First-principles data

Within r2SCAN+U, Ca2CrO4 (Pna21) is found to have an average volume of calcium atoms by Bader partitioning of 11.8 Å^3, an average volume of chromium atoms by Bader partitioning of 7.8 Å^3 and an average volume of oxygen atoms by Bader partitioning of 14.5 Å^3.

Within r²SCAN, CdC12N2H10Br2 (P-1) is found to have an E_g (r2SCAN, no SOC) of 2.49 eV.

Within r2SCAN+U, RaCr(PO4)2 (C2/m) is found to have an average Bader charge of Ra of 1.75 e, an average Bader charge of Cr of 2.19 e, an average Bader charge of P of 3.88 e and an average Bader charge of O of -1.46 e.

Within r2SCAN+rVV10, the 121Sb Mössbauer spectrum of Ba2Sr3Sb4 (P21/c) is found to have an average isomer shift relative to InSb of 1.01 mm/s.

Within r²SCAN, Fe3Rh12Zn (P4/mmm) is found to have a net spin moment of 0.00 μ_B/atom.

Within r2SCAN+rVV10, Nb2PdSe4S2 (C2/m) is found to have a G of 23.3 GPa, a Young's modulus (Y) of 59.4 GPa, a lateral contraction ratio ν of 0.27, a volumetric mass density of 5.86 g/cm^3, a bulk modulus of 34.9 GPa and a universal anisotropy of 3.7.

Pr2Fe2O3S2 (I4/mmm) was studied in r²SCAN, where its Pugh's ratio B/G equals 1.95, its compressional wave velocity equals 5.27 km s⁻¹, its shear wave velocity equals 2.91 km s⁻¹, its Debye sound velocity v_D equals 3.24 km s⁻¹, its Debye temperature T_D equals 383 K and its minimum lattice thermal conductivity κ_min equals 0.97 W/m·K.

CeSe2Br2 (C2/m) was studied in r2SCAN+rVV10, where its centre of gravity of the occupied Br 4p states with respect to the top of the valence band equals -2.54 eV.

Within r²SCAN, Ba6Sc2Al4O15 (P2/c) is found to have a band gap pressure coefficient of 15.7 meV/GPa, a computed volume deformation potential of the band gap a_V of -1.65 eV, a computed logarithmic volume derivative of the minimum direct bandgap of -1.85 eV and a bulk modulus of 105 GPa.

Ta2TeO8 (C2/m) was studied in r²SCAN, where its density of states effective mass for electrons equals 0.97 m_e, its N_c at room temperature equals 2.4e+19 per cm³, its energy separation between the two lowest conduction bands equals 2.08 eV, its effective mass of holes equals 4.4 m_e, its hole density-of-states effective mass equals 7.5 m_e and its hole effective density of states (Nv) at room temperature equals 5.1e+20 per cm³.

Within r²SCAN, K2BaNb2O7 (I4/mmm) is found to have a Pugh's ratio B/G of 1.99, a compressional wave velocity of 6.06 km s⁻¹, a shear wave velocity of 3.33 km s⁻¹, a Debye sound velocity v_D of 3.71 km s⁻¹, a Debye temperature T_D of 450 K and a minimum lattice thermal conductivity κ_min of 1.2 W/m·K.

Within HSE06, Ba2AmMoO6 (C2/m) is found to have a largest absolute integrated magnetization in any Am atomic sphere of 5.24 μ_B and a largest absolute integrated magnetization in any Mo atomic sphere of 0.54 μ_B.

C7H4OCl2 (P21) was studied in r2SCAN+rVV10, where its band gap pressure coefficient equals -188 meV/GPa, its computed volume deformation potential of the band gap a_V equals 2.22 eV, its computed logarithmic volume derivative of the minimum direct bandgap equals 1.95 eV and its bulk modulus equals 11.8 GPa.

IrCuGe4 (I4/mcm) was studied in r²SCAN, where its average volume of iridium atoms by Bader partitioning equals 18.8 Å^3, its average volume of copper atoms by Bader partitioning equals 11.9 Å^3 and its average volume of germanium atoms by Bader partitioning equals 16.1 Å^3.

Within r²SCAN, Ba5Rh2 (C2/c) is found to have an incompressibility of 18 GPa.

EuB4O7 (Pmn21) was studied in r²SCAN, where its occupation n_5d per Eu atom equals 0.7, its centre of gravity of the occupied Eu 5d states with respect to the top of the valence band equals -7.09 eV, its occupation n_4f per Eu atom equals 7.0, its centre of gravity of the occupied Eu 4f states with respect to the top of the valence band equals -0.07 eV, its occupation n_2p per B atom equals 0.8 and its centre of gravity of the occupied B 2p states with respect to the top of the valence band equals -10.02 eV.